First-principles data

At the r2SCAN level, an O atom (bonded to 1 In and 2 Ga; 1.84 Å from the defect) at interstitial H (charge +1; as a hydroxyl; nearest metals Ga at 2.3 Å, Ga at 2.4 Å, In at 2.6 Å, Ga at 3.0 Å and Ga at 3.0 Å) in InGaZnO4 quenched into the amorphous state at 3 K ps⁻¹ (remark: not checked against measurements; a learned potential made the glass; without the cell's charged background, about 0.2 eV higher per unit of positive charge; with the core hole its sign may differ) shows an initial-state O 1s binding-energy shift (relative to its element's mean in the defect-free film) of 0.61 eV and an initial-state O 1s binding-energy shift (relative to the same atom without the defect) of 0.49 eV.